First-principles data

| Crystal | Case | Method | Remark | Result |
|---|---|---|---|---|
| pristine Mo(110) | Cl atom (in Cl3Ta; bonded to Ta) of reacted TaCl5 (split into Cl3Ta (on Mo) and 2 × Cl (on Mo)), surface coverage 0.89 nm⁻² | PBEsol ΔSCF on r²SCAN+rVV10 geometries | not checked against measurements; other products may be lower; a charge-transfer final state, so the main line may lie higher | Cl 2p3/2 binding energy plus the adsorbate-free surface's work function, minus the mean 2p3/2 binding energy of the inequivalent Cl atoms bonded to Ta in gaseous TaCl5 -2.55 eV |
| amorphous InGaZnO4 surface with OH at an areal density of 6.9 nm⁻² | Cl atom (bonded to B) of intact adsorbed BCl3, surface coverage 0.86 nm⁻² | r²SCAN ΔSCF on r²SCAN+rVV10 geometries | not checked against measurements; one small patch, and a learned potential made the glass; the surface is metastable, as it has a lower form; a bond of the surface opens | Cl 2p3/2 BE shift (reference: Cl attached to B in BCl3 vapor) -2.81 eV; initial-state contribution to the chlorine 2p3/2 chemical shift from chlorine bonded to boron in BCl3 vapour -1.57 eV; final-state effect on the Cl 2p3/2 core-electron binding energy shift from Cl bonded to B in gaseous BCl3 -1.24 eV |
| hydroxylated monoclinic HfO2(-111), with 2.3 terminal OH and 2.3 bridging OH per nm² | Cl atom (in Cl4Ta; bonded to Ta, and to Hf of the surface; Cl-Ta 2.49 Å, Cl-surface Hf 2.59 Å) of the adsorbed product of the step O-H* + TaCl5 → O-TaCl4* + HCl, coverage 0.76 per nm² | HSE06 ΔSCF on r²SCAN+rVV10 geometries | not checked against measurements; the product may have lower forms | ΔBE(Cl 2p3/2) relative to the site-averaged value for Cl bonded to Ta in gas-phase TaCl5 -1.85 eV |
| amorphous SiO2 surface with OH at an areal density of 4.1 nm⁻² | Cl atom (in AlCl; bonded to Al) of the adsorbed product of the step O-H* + O-AlMeCl* → (O)2AlCl* + CH4 (earlier: AlMe2Cl monomer binds at O-H and loses Me as CH4), surface coverage 0.69 nm⁻² | r²SCAN ΔSCF on r²SCAN+rVV10 geometries | not checked against measurements; one small patch, and a learned potential made the glass; the surface is metastable, as it has a lower form; the product may have lower forms | core-level Cl 2p3/2 binding-energy shift (relative to Cl bonded to Al in gaseous AlMe2Cl) -0.43 eV; initial-state part of the Cl 2p3/2 shift (relative to Cl bonded to Al in gaseous AlMe2Cl) 0.11 eV; final-state (screening) part of the Cl 2p3/2 shift (relative to Cl bonded to Al in gaseous AlMe2Cl) -0.54 eV |
| Si(100)-p(2×2) (clean, buckled dimers) | Cl atom (bonded to Si of the surface) of reacted Si2Cl6 (split into Cl5Si2 (on Si) and Cl (on Si)), surface coverage 0.85 nm⁻² | HSE06 ΔSCF on r²SCAN+rVV10 geometries | not checked against measurements; other products may be lower | Cl 2p3/2 BE shift (reference: Cl attached to Si in Si2Cl6 vapor) -2.50 eV |
| bare Rh(111) | Cl atom (bonded to Si, and to Rh of the surface) of intact adsorbed SiMe3Cl, coverage 1.01 per nm² | RPBE ΔSCF on r²SCAN+rVV10 geometries | not checked against measurements; at best metastable, as a reacted form is lower | core-level Cl 2p3/2 binding-energy shift (relative to Cl bonded to Si in gaseous SiMe3Cl, after adding the adsorbate-free surface's work function) -0.71 eV |
| a-Si3N4 surface at coverages of 4.3 nm⁻² for NH2 and 4.3 nm⁻² for NH | Cl atom (bonded to Cl; accepting an H bond from N) of intact adsorbed Cl2, surface coverage 0.86 nm⁻² | PBEsol ΔSCF on r²SCAN+rVV10 geometries | not checked against measurements; one small patch, and a learned potential made the glass; the surface is metastable, as it has a lower form; less sure, as electrons probably drifted into a level that the hole pulls down | Cl 2p3/2 core-level shift with respect to Cl bound to another Cl in gaseous Cl2 -5.75 eV |
| pristine Ru(0001) | Cl atom (in Cl2Si; bonded to Si, and to Ru of the surface) of reacted SiH2Cl2 (split into Cl2Si (on Ru) and 2 × H (on Ru)), surface coverage 0.99 nm⁻² | r²SCAN ΔSCF on r²SCAN+rVV10 geometries | not checked against measurements; other products may be lower | chemical shift of the chlorine 2p3/2 binding energy relative to chlorine bonded to silicon in SiH2Cl2 vapour, corrected by adding the work function of the adsorbate-free surface -2.54 eV; initial-state term of ΔE_B(Cl 2p3/2) relative to Cl attached to Si in SiH2Cl2 gas, after adding the work function Φ of the adsorbate-free surface 0.68 eV; electronic relaxation part of the work-function-corrected chlorine 2p3/2 XPS shift vs. Cl attached to Si in SiH2Cl2 vapour (Φ of the adsorbate-free surface added) -3.22 eV |
| pristine Cu(111) | Cl atom (bonded to B) of intact adsorbed BCl2, surface coverage 1.14 nm⁻² | PBEsol ΔSCF on r²SCAN+rVV10 geometries | not checked against measurements | chemical shift of the chlorine 2p3/2 binding energy relative to chlorine bonded to hydrogen in HCl vapour, corrected by adding the work function of the adsorbate-free surface -3.40 eV |
| AlN(0001) with three OH and one H2O per four outermost Al atoms, one on each | Cl atom (in Cl3Hf; bonded to Hf; accepting an H bond from O; one of 3 alike) of reacted HfCl4 (split into Cl3Hf (on O) and Cl (with no bond to the surface)), surface coverage 1.00 nm⁻² | HSE06 ΔSCF on r²SCAN+rVV10 geometries | not checked against measurements; the slab has an unscreened polarization field; the surface is metastable, as it has a lower form; other products may be lower | Cl 2p3/2 BE shift (reference: Cl attached to Hf in HfCl4 vapor) -2.99 eV |
| a-Al2O3 with F coverage of 7.2 nm⁻² | Cl atom (bonded to Al, and to Al of the surface) of intact adsorbed AlMe2Cl, surface coverage 0.90 nm⁻² | PBEsol ΔSCF on r²SCAN+rVV10 geometries | not checked against measurements; one small patch, and a learned potential made the glass; the surface is metastable, as it has a lower form; a bond of the surface opens | core-level Cl 2p3/2 binding-energy shift (relative to Cl bonded to Al in gaseous AlMe2Cl) 0.43 eV |
| H:Si0.5Ge0.5(100)-(2×1) with both atoms of every dimer singly H-terminated | Cl atom (in ClMoO2; bonded to Mo) of the adsorbed product of the step Si-H* + MoO2Cl2 → Si-MoO2Cl* + HCl, surface coverage 0.82 nm⁻² | r²SCAN ΔSCF on r²SCAN+rVV10 geometries | not checked against measurements; one random arrangement of the alloy; the product may have lower forms; less sure, as electrons probably drifted into a level that the hole pulls down | Cl 2p3/2 BE shift (reference: Cl attached to Mo in MoO2Cl2 vapor) -2.77 eV; final-state effect on the Cl 2p3/2 core-electron binding energy shift from Cl bonded to Mo in gaseous MoO2Cl2 -2.02 eV |